{"formula": "wurtzite FH4N", "case": "substitutional C on the N site (C_N), 1-in-6 replacement", "xc": "PBEsol", "remark": "doubtful: it includes the strain energy of another functional's geometry", "substitution energy [eV]": 4.8}
{"formula": "C2Hf5N3", "sg": "C2/m", "case": "substitutional S on the N site (S_N) (site 1 of 2), 1-in-9 replacement", "xc": "MACE-MPA-0 (machine-learned potential)", "substitution energy [eV]": 2.0}
{"formula": "In3P2Sb", "sg": "P3m1", "case": "Sn substituting for Sb, 1 in 4", "xc": "LDA", "remark": "doubtful: it includes the strain energy of another functional's geometry", "substitution energy [eV]": 0.5}
{"formula": "hcp Ag", "sg": "P63/mmc", "case": "substitutional Mg (Mg_Ag), 1-in-36 replacement", "xc": "PBEsol", "substitution energy [eV]": -0.8}
{"formula": "Al4As5Ga2P", "sg": "P3m1", "case": "substitutional Si on the As site (Si_As) (site 5 of 5), 1-in-15 replacement", "xc": "SevenNet-l3i5 (machine-learned potential)", "substitution energy [eV]": 1.8}
{"formula": "La2O6PbTi", "sg": "R-3", "case": "substitutional Bi on the Ti site (Bi_Ti), 1-in-4 replacement", "xc": "PBE", "substitution energy [eV]": 7.2}
{"formula": "SiGe", "sg": "P21/m", "case": "As substituting for Ge (next to 3 Ge and 1 Si), under +2% of biaxial strain in the (001) plane ({110} on the underlying cubic axes), 1 in 16", "xc": "PET-OMat-S (machine-learned potential)", "substitution energy [eV]": 0.2}
{"formula": "Mo2S4Se2W", "sg": "P3m1", "case": "substitutional Br on the Se site (Br_Se) (next to 3 Mo), 1-in-8 replacement", "xc": "PET-MAD-S 1.6 (machine-learned potential)", "remark": "doubtful: it includes the strain energy of another functional's geometry", "substitution energy [eV]": 0.8}